First-principles data

Compound; Case; Method; Remark; Result
Si dangling bond back-bonded to two Si and one O near the SiO₂/Si(001) interface; 1.2 Å into the Si from interface 1, total charge 0, reaction: Si-Cl + H2O → Si-OH + HCl; HISS; "one path at one site in one model; an end point may not be fully relaxed; not checked against measurements"; "energy of the initial state relative to the neutral passivated site alone and H2O in the gas -0.36 eV; energy of the transition state relative to the neutral passivated site alone and H2O in the gas 0.86 eV; energy of the final state relative to the neutral passivated site alone and H2O in the gas 0.77 eV"
near-interface Ga dangling bond backed by three N, SiO₂ on the polar faces of GaN; 0.7 Å into the GaN from interface 1, the Ga face, (0001), of GaN against SiO2, total charge 0, reaction: among the atoms of Ga-F + H2O, a step that breaks Ga-O, Ga-F and O-H and forms Ga-O, Ga-O and F-H; r2SCAN+rVV10; "one path at one site in one model; an end point may not be fully relaxed; may include a change elsewhere in the stack; not checked against measurements"; energy of the initial state relative to the neutral passivated site alone and H2O in the gas -1.78 eV